First-principles data

Crystal; Symmetry; Functional; Computed band-gap energy [eV]
BiLiO2; No. 9; DFT-HSE06; 1.88
ZnAlSbTe; Pmn21; DFT-HSE06; 2.18